Computed values

When monoclinic La3Mo2WN6 (C2/m) is calculated with DFT-LDA (remark: doubtful: it includes the strain energy of another functional's geometry), the mixing energy relative to LaMoN2 and LaWN2 in the P4/mmm structure is -2.053 meV per atom.